| Crystal | Space group | Method | Remark | Result | lab value |
|---|---|---|---|---|---|
| insizwaite (platinum dibismuthide) | - | r2SCAN+rVV10 | - | theoretical density 13.34 g/cm³; energy above the convex hull of competing phases 7 meV per atom; E_coh per atom 4.01 eV per atom; DOS at the Fermi level 0.268 per eV per atom | density 13.526 g/cm³ (pyrite, 298 K) |
| MgBi | P-3m1 | r2SCAN+rVV10 | - | K0 36 GPa | - |
| tetragonal TlRaAlF₆ | P4/nmm | HSE06 | - | computed smallest direct band-gap energy Eg,dir 6.44 eV | - |
| trigonal Y₂O₂(CN₂) (yttrium dioxymonocyanamide) | P3̄m1 | r2SCAN+rVV10 | - | cell volume per atom 13.8 Å³ per atom | - |
| Sr2CdI6 | P-31m | r2SCAN+rVV10 | - | theoretical density 4.56 g/cm³; energy above the convex hull of competing phases 31 meV per atom; E_coh per atom 3.05 eV per atom | - |
| Y2CH2 | P-3m1 | r²SCAN | - | theoretical density 4.56 g/cm³; energy above the convex hull of competing phases -15 meV per atom; E_coh per atom 4.78 eV per atom; DOS at the Fermi level 0.06 per eV per atom | - |
| CaCdHf2O6 | Pmn21 | HSE06 | - | computed smallest direct band-gap energy Eg,dir 4.91 eV | - |
| monoclinic LiInP₂Se₆ | C2 | vdW-DF-cx | - | exfoliation energy (E_exf) 18.0 meV/Å^2; ionisation energy of a free-standing layer 5.78 eV; isolated-layer net areal moment density m/A 0 μB per nm²; computed difference between the minimum direct gap and the fundamental band gap of the freestanding monolayer 0.23 eV; computed band gap increase from bulk to freestanding monolayer 0.28 eV | - |
| YH2Cl | R-3m | G0W0 with the Wannier-Mott model (from r2SCAN) | with the Wannier-Mott model standing in for that equation, estimated for the indirect exciton, with the direct one at 3.46 eV | computed optical bandgap at the G0W0/BSE level 3.28 eV | - |
| tetragonal SrNi₂Si₄ | I4/mmm | r²SCAN | - | cell volume per atom 18.6 Å³ per atom | - |
| Ag2RuNbO6 | C2 | r²SCAN | - | computed band gap 0.98 eV | - |
| NiSe | P63/mmc | r²SCAN | - | magnetic moment 0.00 μB per atom | - |
| orthorhombic CsCuThSe₃ | Cmcm | r²SCAN | - | reaction energy ΔE_rxn for decomposition releasing Se(s) 1.69 eV per Se atom; first-step mass loss due to Se release 5.9 % | - |
| tetragonal Li₄SiO₄ (tetralithium orthosilicate) | I4̄2m | r²SCAN | - | computed smallest direct band-gap energy Eg,dir 6.74 eV | - |
| B1 thorium monoarsenide | - | GGA-PBEsol | - | magnetic moment 0.00 μB per atom | - |
| LiLuO2 | P3m1 | HSE06 | - | cell volume per atom 12.5 Å³ per atom | - |
| NiAs-type barium monoxide | - | r²SCAN | - | cell volume per atom 20.6 Å³ per atom | - |
| tetragonal Rb₂NiMnCl₆ | P4/mmm | r2SCAN+U+rVV10 | - | computed band gap 2.69 eV | - |
| orthorhombic Fe₂VS₄ | Fdd2 | r2SCAN+rVV10 | - | theoretical density 4.19 g/cm³; E_coh per atom 4.63 eV per atom; DOS at the Fermi level 0.255 per eV per atom | - |
| cubic ZnPt(CN)₆ | Fm3̄m | r2SCAN+rVV10 | - | shear modulus μ 13 GPa; elastic modulus 36 GPa | - |
| PbMo6Se6S2 | R-3 | r²SCAN | - | theoretical density 6.95 g/cm³; E_coh per atom 4.52 eV per atom; DOS at the Fermi level 0.542 per eV per atom | - |
| orthorhombic Li₃Fe₄Se₄ | Cmm2 | r²SCAN | - | highest magnetic moment on any atom 3.07 μB; magnetization 0.00 T; abs(P(EF)) 0.0 %; energetic preference for ferromagnetism over the lowest-lying alternative ordering -23 meV per magnetic atom | - |
| triclinic Li₂CoW₂O₈ | P1̄ | r²SCAN | - | magnetic moment 0.00 μB per atom | - |
| tetragonal KMnCl₂F | P4/mmm | r2SCAN+U | - | cell volume per atom 21.7 Å³ per atom | - |